Task: estimate the r2SCAN result for a neutral missing S atom in a sheet of TiSSe (supercell size: 36 atoms) (remark: doubtful).
Answer: work function 5.29 eV

Q: What does r2SCAN give for As at the S position (4-fold site) in covellite CuS (P6_3/mmc, No. 194) (As doping level: 16.7%)?
A: The lattice constant a is 3.772 Å, the lattice constant c is 16.58 Å, the mean distance from the doped site to its 4 nearest neighbours is 2.329 Å and the change in volume per atom is 1.609 %.

Q: What does PBEsol give for Ba2ZrSnO6 (P4/mmm, No. 123)?
A: The elastic constant C44 is 89.08 GPa, the Poisson's ratio (Hill average) is 0.248, the longitudinal speed of sound in a polycrystal is 6.529 km/s, the transverse speed of sound in a polycrystal is 3.779 km/s and the elastic Debye temperature is 514.3 K.

Task: estimate the r2SCAN result for a (010) slab of HfTiO4 (P2_1/m, No. 11) (3.8 Å thick film).
Answer: ionization potential 7.94 eV

Q: What does PBE give for a (001) slab of monoclinic ZrO2 (5.3 Å thick film) (remark: doubtful: the cells may differ in a second way, such as a distortion that only some of them made, so their differences needn't come from the stated change)?
A: The surface energy is 1.04 J/m².
Experimentally, ZrO2 (monoclinic, P21/c) has a mean surface energy of 1.9 J/m² (surface enthalpy, derived from calorimetric data).

Task: estimate the PBEsol result for Ag2As2S3Se3 (Cm, No. 8).
Answer: mean distance from Se to its 2 nearest neighbours 2.496 Å

Task: estimate the rev-vdW-DF2 result for a freestanding sheet of GeBiSbTe4 (P2/m, No. 10) (layer count 2).
Answer: electron affinity 4.39 eV

Task: estimate the PBE result for a (100) slab of AgCu2Sn (Pmn2_1, No. 31) (6.7 Å thick film) (remark: doubtful: it includes the strain energy of another functional's geometry).
Answer: surface energy 0.82 J/m²